Simulation summary

rock-salt YS (#225), face: (1 1 1), rich: S | r2SCAN+rVV10 | (111) surface energy γ for the lowest-energy termination at the sulfur-rich limit: 0.83 J/m2 | work function of the most stable (111) termination in the S-rich limit: 5.15 eV